Calculated properties

r2SCAN-L gives In4Sb3Se in Pmm2 a density of states within about 0.2 eV of the Fermi level of 0.472 states/eV per atom.
PBEsol predicts that diindium selenide (In2Se) in P-3m1 (-0.5% (11-20) biaxial strain) has a density of states within about 0.2 eV of the Fermi level of 0.311 states/eV per atom, a mean Fermi velocity of 9.130 10⁵ m/s, an energy relative to the unstrained cell of 0.337 meV/atom and a mean in-plane stress, positive in tension of -0.385 GPa.